r2SCAN predicts that SnAlAgS4 in I-4, no. 82 has a bulk modulus of 36 GPa.